Simulation summary

A Ca atom occupying an Al lattice site in Al7BN8 (Cm) (ordered alloy, Wyckoff position 4b, coordinated by 4 N at an average distance of 1.90 Å) was studied in DFT-r2SCAN, where its unpaired electrons (charge +2) equals 1 and its unpaired electrons (charge +1) equals 0.0.
A vanadium atom occupying a Zn lattice site in ordered ZnSe0.25S0.75 (P-43m) (chemically ordered alloy) was studied in DFT-r2SCAN, where its unpaired electrons (charge +1) equals 2, its unpaired electrons (charge 0) equals 3, its local moment on the V atom (charge +1, in its PAW sphere) equals 1.88 μB and its local moment on the V atom (charge 0, in its PAW sphere) equals 2.51 μB.
Within DFT-r2SCAN, a Zr atom occupying an Al lattice site in ordered AlSb0.125As0.875 (F-43m) (ordered alloy, 16e site, CN = 4 (As), mean bond 2.48 Å) is found to have a unpaired electrons (charge +1) of 0.0 and a unpaired electrons (charge 0) of 1.
Within DFT-r2SCAN, a Ce atom occupying a Mg lattice site in ordered Mg0.5Zn0.5O (Pmc2_1) (chemically ordered alloy) is found to have a unpaired electrons (charge +2) of 0.0, a unpaired electrons (charge +1) of 1 and a local moment on the Ce atom (charge +1, in its PAW sphere) of 0.95 μB.
Within DFT-r2SCAN, Re on Ga's site in CuAu-ordered GaAlAs2 (P-4m2) (an ordered alloy) (remark: the spin is unsure) is found to have a unpaired electrons (charge +2) of 2, a unpaired electrons (charge +1) of 1, a unpaired electrons (charge 0) of 0.0, a unpaired electrons (charge -1) of 1, a local moment on the Re atom (charge +2, in its PAW sphere) of 1.49 μB and a local moment on the Re atom (charge +1, in its PAW sphere) of 0.78 μB.
Within DFT-r2SCAN, a P atom occupying an O lattice site in low quartz (silica) is found to have a unpaired electrons (charge +4) of 1.
An Ag atom occupying a Nb lattice site in ferroelectric lithium niobate (R3c) was studied in DFT-r2SCAN (remark: the spin is unsure), where its unpaired electrons (charge -4) equals 0.0, its local moment on the Ag atom (charge +6, in its PAW sphere) equals 0.07 μB, its local moment on the Ag atom (charge +4, in its PAW sphere) equals 0.14 μB, its local moment on the Ag atom (charge +3, in its PAW sphere) equals 0.16 μB, its local moment on the Ag atom (charge -1, in its PAW sphere) equals 0.31 μB and its local moment on the Ag atom (charge -3, in its PAW sphere) equals 0.46 μB.
Cr on Ge's site in Ge4Se3S (P-1) (an ordered alloy, on the 2i site with 1 S + 2 Se neighbours at a mean 2.53 Å) was studied in r²SCAN+rVV10, where its unpaired electrons (charge +1) equals 3, its unpaired electrons (charge 0) equals 4, its unpaired electrons (charge -1) equals 5, its local moment on the Cr atom (charge +1, in its PAW sphere) equals 2.97 μB, its local moment on the Cr atom (charge 0, in its PAW sphere) equals 3.37 μB and its local moment on the Cr atom (charge -1, in its PAW sphere) equals 3.57 μB.
A W atom occupying an Al lattice site in ordered In0.5Al0.5P (P-4m2) was studied in DFT-r2SCAN (remark: the spin is unsure), where its unpaired electrons (charge +2) equals 1, its unpaired electrons (charge +1) equals 2, its unpaired electrons (charge -1) equals 0.0, its local moment on the W atom (charge +2, in its PAW sphere) equals 0.78 μB and its local moment on the W atom (charge +1, in its PAW sphere) equals 1.46 μB.
Within DFT-r2SCAN, a Bi atom occupying a B lattice site in c-boron phosphide is found to have a unpaired electrons (charge +2) of 0.0, a unpaired electrons (charge +1) of 1, a unpaired electrons (charge 0) of 0.0 and a local moment on the Bi atom (charge +1, in its PAW sphere) of 0.00 μB.
Within DFT-r2SCAN, a Pt atom occupying an Y lattice site in YAl3N4 (Cm) (chemically ordered alloy) (remark: the spin is unsure) is found to have a unpaired electrons (charge +3) of 0.0, a unpaired electrons (charge +2) of 1, a unpaired electrons (charge +1) of 0.0, a unpaired electrons (charge 0) of 1, a unpaired electrons (charge -1) of 0.0 and a unpaired electrons (charge -2) of 1.
An interstitial Fe atom in tungsten(VI) oxide (WO3) (P2_1/c) was studied in DFT-r2SCAN (remark: a lower state may be missing), where its unpaired electrons (charge +5) equals 3, its unpaired electrons (charge +4) equals 4, its unpaired electrons (charge +3) equals 5, its unpaired electrons (charge +2) equals 4, its local moment on the Fe atom (charge +5, in its PAW sphere) equals 2.47 μB and its local moment on the Fe atom (charge +4, in its PAW sphere) equals 3.22 μB.
Within r²SCAN+rVV10, a Ni atom occupying a Bi lattice site in α-bismuth(III) selenide is found to have a unpaired electrons (charge -1) of 2 and a local moment on the Ni atom (charge -1, in its PAW sphere) of 1.39 μB.
A Pt atom occupying a Hf lattice site in hafnium silicate (HfSiO4) (I4_1/amd) was studied in DFT-r2SCAN (remark: the spin is unsure), where its unpaired electrons (charge +1) equals 1, its unpaired electrons (charge 0) equals 0.0, its unpaired electrons (charge -1) equals 1, its unpaired electrons (charge -2) equals 0.0, its unpaired electrons (charge -4) equals 0.0 and its local moment on the Pt atom (charge -1, in its PAW sphere) equals 0.66 μB.
Within r²SCAN+rVV10, Cd on Mo's site in 2H-MoTe2 (P63/mmc) (remark: the spin is unsure) is found to have a unpaired electrons (charge +2) of 2 and a local moment on the Cd atom (charge +2, in its PAW sphere) of 0.03 μB.
Interstitial Co in GaAlSb2 (P-4m2) (an ordered alloy) was studied in r²SCAN+rVV10 (remark: a lower state may be missing), where its unpaired electrons (charge +1) equals 2, its unpaired electrons (charge 0) equals 1, its local moment on the Co atom (charge +1, in its PAW sphere) equals 1.85 μB and its local moment on the Co atom (charge 0, in its PAW sphere) equals 1.23 μB.